{"formula": "Cu(111) (bare) versus SiOCH, represented by methylated amorphous SiO2 with 2.8 Si–CH3 and 1.4 OH per nm²", "case": "initial uptake of bis(cyclopentadienyl)cobalt after the inhibitor acetic acid (100 Pa; a layer with a one-molecule gap in each cell wherever it stays, which leaves SiOCH with none), precursor at 10 Pa", "xc": "transition-state theory on optB88-vdW//r2SCAN+rVV10 (no better than guessing on published processes)", "remark": "r2SCAN+rVV10 missed its lab check on sticking probabilities; first steps on ideal surfaces, not a film's selectivity; one patch of a glass that a learned potential made; the slab may have a lower form; this approach missed its lab check on selectivity; uptake on Cu(111) is rough", "log10(R_Cu(111)/R_SiOCH) for uptake at 150 °C": -7.7, "log10(R_Cu(111)/R_SiOCH) for uptake at 250 °C": -7.3, "log10(R_Cu(111)/R_SiOCH) for uptake at 350 °C": -6.9}
{"formula": "bare (111)-oriented iridium surface", "case": "surface Ir atom (bonded to 9 Ir, and to Cl of the adsorbate; 0.1 Å above the adsorbate-free surface's top heavy atom; one of 2 alike) beside intact adsorbed AlCl3, coverage 0.98 per nm²", "xc": "PBEsol ΔSCF on r2SCAN+rVV10 geometries", "remark": "its lab check passed, but had no case like this", "Ir 4f7/2 core-level binding energy relative to EF (calibrated against one experimental peak) [eV]": 60.59, "Ir 4f7/2 core-level shift with respect to the substrate line [eV]": -0.21}
{"formula": "cubic SiC (3C, F-43m) doped with 7.6×10²⁰ cm⁻³ Al (1.56% of the Si sites)", "case": "periodic array of neutral dopants, at the undoped r2SCAN lattice, no spin-orbit coupling", "xc": "LAK on r2SCAN geometries", "remark": "not checked against measurements", "scattering potential of the dopant for valence band holes (product of cell volume and r.m.s. matrix element, wave vector change 0.62 Å⁻¹, 0.14 eV from the band edge) [eV Å³]": 20}
{"formula": "4H-SiC", "sg": "P63mc", "case": "Ti on Si's site next to a vacancy of C, on the hexagonal site of C and the quasi-cubic site of Si, net spin 1 μB at charge -1 and 0 μB at charge -2", "xc": "HSE06", "remark": "from an extrapolated curve; such barriers missed their lab check, and real ones can be far lower", "height of the crossing point above the initial-state minimum in the configuration coordinate diagram, hole capture at q = -2 [eV]": 2.46}
{"formula": "unsupported (001) thin film of brookite-phase TiO2 with 4 cation layers", "case": "indexed on a 9.2 × 5.4 × 5.1 Å cell, bare", "xc": "r2SCAN+rVV10", "remark": "not checked against measurements", "ECoN in cation layer 1 from the surface (mean of both sides)": 4.2, "ECoN in cation layer 2 from the surface (mean of both sides)": 5.6}
{"formula": "intermetallic LiPtAl2", "sg": "Fm-3m", "case": "r2SCAN structure", "xc": "HSE06 + Boltzmann transport with a constant mean free path", "remark": "the same calculation in r2SCAN missed its lab check", "low-field ordinary Hall constant at 295 K (positive if hole-like) [×10⁻¹⁰ m³/C]": 2.31}
{"formula": "amorphous indium gallium zinc oxide with an atomic ratio of In:Ga:Zn = 3:1:2", "case": "O atom (bonded to 1 In, 1 Ga and 1 Zn at 1.80 to 2.14 Å), defect-free, quenched sample 3", "xc": "r2SCAN", "remark": "such values missed their lab check; a learned potential made the glass", "electric quadrupole coupling constant C_Q of the O-17 nucleus [MHz]": 4.90, "asymmetry parameter of the nuclear quadrupole interaction": 0.50}
{"formula": "aqueous [Pb(SO4)(H2O)3]", "case": "seesaw, singlet, ligand bound by 1 sulfuryl O; ligand, in any protonation state: sulfate", "xc": "ωB97M-V/SMD//B3LYP-D4 with 12 explicit outer waters", "sum of IAO charges on the outer-shell water molecules [e]": -0.05}